{"compound": "protolytic elimination of HF from Hf(NH2)3F + NH3 to form Hf(NH2)4 in the gas phase", "method": "collision-limit rate theory on CCSD(T)//ωB97X-D3(BJ)", "remark": "the same calculation in ωB97M-V missed its lab check on rates; no saddle was found, and the real rate may be far lower", "upper bound on log10(k_∞/cm³ molecule⁻¹ s⁻¹) at 100 °C": -25.7, "upper bound on log10(k_∞/cm³ molecule⁻¹ s⁻¹) at 200 °C": -22.2, "upper bound on log10(k_∞/cm³ molecule⁻¹ s⁻¹) at 300 °C": -19.9, "upper bound on log10(k_∞/cm³ molecule⁻¹ s⁻¹) at 400 °C": -18.2}
{"compound": "the gas-phase ligand exchange HfH3(CH3O) + BH3 → HfH4 + BH2OCH3", "method": "collision-limit rate theory on PBE0-D3(BJ)//ωB97X-D3(BJ)", "remark": "not checked against measurements; no saddle was found, and the real rate may be far lower; the pair may be trapped as a complex", "upper bound on log10(k_∞/cm³ molecule⁻¹ s⁻¹) at 100 °C": -19.0, "upper bound on log10(k_∞/cm³ molecule⁻¹ s⁻¹) at 200 °C": -16.9, "upper bound on log10(k_∞/cm³ molecule⁻¹ s⁻¹) at 300 °C": -15.6, "upper bound on log10(k_∞/cm³ molecule⁻¹ s⁻¹) at 400 °C": -14.7}
{"compound": "protolytic elimination of CH3OH from HfH3(CH3O) + H2 to form HfH4 in the gas phase", "method": "collision-limit rate theory on CCSD(T)//ωB97X-D3(BJ)", "remark": "the same calculation in ωB97M-V missed its lab check on rates; no saddle was found, and the real rate may be far lower", "upper bound on log10(k_∞/cm³ molecule⁻¹ s⁻¹) at 100 °C": -39.7, "upper bound on log10(k_∞/cm³ molecule⁻¹ s⁻¹) at 200 °C": -33.0, "upper bound on log10(k_∞/cm³ molecule⁻¹ s⁻¹) at 300 °C": -28.6, "upper bound on log10(k_∞/cm³ molecule⁻¹ s⁻¹) at 400 °C": -25.6}
{"compound": "protolytic elimination of HCl from AlCl3 + CH3CH2OH to form Al(CH3CH2O)Cl2 in the gas phase", "method": "collision-limit rate theory on PW6B95-D3(BJ)//ωB97X-D3(BJ)", "remark": "the same calculation in ωB97M-V missed its lab check on rates; no saddle was found, and the real rate may be far lower; the pair may be trapped as a complex", "upper bound on log10(k_∞/cm³ molecule⁻¹ s⁻¹) at 100 °C": -11.8, "upper bound on log10(k_∞/cm³ molecule⁻¹ s⁻¹) at 200 °C": -11.4, "upper bound on log10(k_∞/cm³ molecule⁻¹ s⁻¹) at 300 °C": -11.2, "upper bound on log10(k_∞/cm³ molecule⁻¹ s⁻¹) at 400 °C": -11.0}
{"compound": "gas-phase oxidative addition Ru(cymene) + PH3 → RuH(cymene)(PH2)", "system": "cymene: p-cymene", "method": "collision theory for hard spheres 5 Å across", "remark": "not checked against measurements; no saddle was found, and the real rate may be far lower; needs a change of spin, so may be far slower; may be far slower at low pressure", "base-10 logarithm of an upper bound to the singlet-path bimolecular rate constant in cm³ molecule⁻¹ s⁻¹ at 100 °C in the high-pressure limit": -9.4, "base-10 logarithm of an upper bound to the singlet-path bimolecular rate constant in cm³ molecule⁻¹ s⁻¹ at 200 °C in the high-pressure limit": -9.3, "base-10 logarithm of an upper bound to the singlet-path bimolecular rate constant in cm³ molecule⁻¹ s⁻¹ at 300 °C in the high-pressure limit": -9.3, "base-10 logarithm of an upper bound to the singlet-path bimolecular rate constant in cm³ molecule⁻¹ s⁻¹ at 400 °C in the high-pressure limit": -9.3}
{"compound": "protolytic cleavage of a ligand from ZrF4 by (CH3)3CNH2 yielding Zr((CH3)3CNH)F3 and HF in the gas phase", "method": "collision-limit rate theory on PW6B95-D3(BJ)//ωB97X-D3(BJ)", "remark": "the same calculation in ωB97M-V missed its lab check on rates; no saddle was found, and the real rate may be far lower", "upper bound on log10(k_∞/cm³ molecule⁻¹ s⁻¹) at 100 °C": -23.3, "upper bound on log10(k_∞/cm³ molecule⁻¹ s⁻¹) at 200 °C": -20.5, "upper bound on log10(k_∞/cm³ molecule⁻¹ s⁻¹) at 300 °C": -18.7, "upper bound on log10(k_∞/cm³ molecule⁻¹ s⁻¹) at 400 °C": -17.5}
{"compound": "insertion channel of the gas-phase GeH2 + TaI5 reaction leading to Ta(GeH2I)I4", "method": "collision theory for hard spheres 5 Å across", "remark": "not checked against measurements; no saddle was found, and the real rate may be far lower; one step's saddle wasn't found in DFT; may be far slower at low pressure", "upper bound on log10(k_∞/cm³ molecule⁻¹ s⁻¹) at 100 °C": -9.6, "upper bound on log10(k_∞/cm³ molecule⁻¹ s⁻¹) at 200 °C": -9.5, "upper bound on log10(k_∞/cm³ molecule⁻¹ s⁻¹) at 300 °C": -9.5, "upper bound on log10(k_∞/cm³ molecule⁻¹ s⁻¹) at 400 °C": -9.4}
{"compound": "gas-phase ligand-exchange reaction NbF5 + Ga(CH3)3 → Nb(CH3)F4 + Ga(CH3)2F", "method": "collision-limit rate theory on r2SCAN-D4//ωB97X-D3(BJ)", "remark": "not checked against measurements; no saddle was found, and the real rate may be far lower", "upper bound on log10(k_∞/cm³ molecule⁻¹ s⁻¹) at 100 °C": -13.1, "upper bound on log10(k_∞/cm³ molecule⁻¹ s⁻¹) at 200 °C": -12.1, "upper bound on log10(k_∞/cm³ molecule⁻¹ s⁻¹) at 300 °C": -11.4, "upper bound on log10(k_∞/cm³ molecule⁻¹ s⁻¹) at 400 °C": -10.9}
{"compound": "WBr5 + GeH3 → WBr4 + GeH3Br (abstraction, gas phase)", "method": "collision theory for hard spheres 5 Å across", "remark": "not checked against measurements; no saddle was found, and the real rate may be far lower", "upper bound on log10(k_∞/cm³ molecule⁻¹ s⁻¹) at 100 °C": -9.6, "upper bound on log10(k_∞/cm³ molecule⁻¹ s⁻¹) at 200 °C": -9.5, "upper bound on log10(k_∞/cm³ molecule⁻¹ s⁻¹) at 300 °C": -9.5, "upper bound on log10(k_∞/cm³ molecule⁻¹ s⁻¹) at 400 °C": -9.4}
{"compound": "the gas-phase ligand exchange ZrH3Cl + SiH4 → ZrH4 + SiH3Cl", "method": "collision-limit rate theory on ωB97M-V//ωB97X-D3(BJ)", "remark": "not checked against measurements; no saddle was found, and the real rate may be far lower", "upper bound on log10(k_∞/cm³ molecule⁻¹ s⁻¹) at 100 °C": -28.4, "upper bound on log10(k_∞/cm³ molecule⁻¹ s⁻¹) at 200 °C": -24.4, "upper bound on log10(k_∞/cm³ molecule⁻¹ s⁻¹) at 300 °C": -21.7, "upper bound on log10(k_∞/cm³ molecule⁻¹ s⁻¹) at 400 °C": -19.9}
{"compound": "protolytic elimination of HCl from In(NH2)Cl2 + NH3 to form In(NH2)2Cl in the gas phase", "method": "collision-limit rate theory on PBE0-D3(BJ)//ωB97X-D3(BJ)", "remark": "the same calculation in ωB97M-V missed its lab check on rates; no saddle was found, and the real rate may be far lower", "upper bound on log10(k_∞/cm³ molecule⁻¹ s⁻¹) at 100 °C": -23.5, "upper bound on log10(k_∞/cm³ molecule⁻¹ s⁻¹) at 200 °C": -20.4, "upper bound on log10(k_∞/cm³ molecule⁻¹ s⁻¹) at 300 °C": -18.4, "upper bound on log10(k_∞/cm³ molecule⁻¹ s⁻¹) at 400 °C": -16.9}
{"compound": "gas-phase ligand-exchange reaction CuI + Al(CH3)2Cl → CuCl + Al(CH3)2I", "method": "collision-limit rate theory on CCSD(T)//ωB97X-D3(BJ)", "remark": "not checked against measurements; no saddle was found, and the real rate may be far lower; the pair may be trapped as a complex", "upper bound on log10(k_∞/cm³ molecule⁻¹ s⁻¹) at 100 °C": -17.0, "upper bound on log10(k_∞/cm³ molecule⁻¹ s⁻¹) at 200 °C": -15.4, "upper bound on log10(k_∞/cm³ molecule⁻¹ s⁻¹) at 300 °C": -14.3, "upper bound on log10(k_∞/cm³ molecule⁻¹ s⁻¹) at 400 °C": -13.6}
{"compound": "gas-phase protolysis Sc(acac)3 + CH3OH → Sc(CH3O)(acac)2 + Hacac", "system": "Hacac: acetylacetone (enol), acac: acetylacetonate", "method": "collision-limit rate theory on PW6B95-D3(BJ)//ωB97X-D3(BJ)", "remark": "the same calculation in ωB97M-V missed its lab check on rates; no saddle was found, and the real rate may be far lower", "upper bound on log10(k_∞/cm³ molecule⁻¹ s⁻¹) at 100 °C": -17.7, "upper bound on log10(k_∞/cm³ molecule⁻¹ s⁻¹) at 200 °C": -15.6, "upper bound on log10(k_∞/cm³ molecule⁻¹ s⁻¹) at 300 °C": -14.3, "upper bound on log10(k_∞/cm³ molecule⁻¹ s⁻¹) at 400 °C": -13.3}
{"compound": "the gas-phase ligand exchange HfH(CH3O)3 + BH3 → HfH2(CH3O)2 + BH2OCH3", "method": "collision-limit rate theory on PBE0-D3(BJ)//ωB97X-D3(BJ)", "remark": "not checked against measurements; no saddle was found, and the real rate may be far lower; the pair may be trapped as a complex", "upper bound on log10(k_∞/cm³ molecule⁻¹ s⁻¹) at 100 °C": -11.6, "upper bound on log10(k_∞/cm³ molecule⁻¹ s⁻¹) at 200 °C": -10.7, "upper bound on log10(k_∞/cm³ molecule⁻¹ s⁻¹) at 300 °C": -10.1, "upper bound on log10(k_∞/cm³ molecule⁻¹ s⁻¹) at 400 °C": -9.7}
{"compound": "gas-phase ligand-exchange reaction SnHCl + BH3 → SnH2 + BH2Cl", "method": "collision-limit rate theory on PBE0-D3(BJ)//ωB97X-D3(BJ)", "remark": "not checked against measurements; no saddle was found, and the real rate may be far lower; the pair may be trapped as a complex", "upper bound on log10(k_∞/cm³ molecule⁻¹ s⁻¹) at 100 °C": -14.1, "upper bound on log10(k_∞/cm³ molecule⁻¹ s⁻¹) at 200 °C": -13.0, "upper bound on log10(k_∞/cm³ molecule⁻¹ s⁻¹) at 300 °C": -12.3, "upper bound on log10(k_∞/cm³ molecule⁻¹ s⁻¹) at 400 °C": -11.9}
{"compound": "gas-phase ligand-exchange reaction CuCl + Ga(CH3)3 → Cu(CH3) + Ga(CH3)2Cl", "method": "collision-limit rate theory on r2SCAN-D4//ωB97X-D3(BJ)", "remark": "not checked against measurements; no saddle was found, and the real rate may be far lower; the pair may be trapped as a complex", "upper bound on log10(k_∞/cm³ molecule⁻¹ s⁻¹) at 100 °C": -9.5, "upper bound on log10(k_∞/cm³ molecule⁻¹ s⁻¹) at 200 °C": -9.5, "upper bound on log10(k_∞/cm³ molecule⁻¹ s⁻¹) at 300 °C": -9.4, "upper bound on log10(k_∞/cm³ molecule⁻¹ s⁻¹) at 400 °C": -9.4}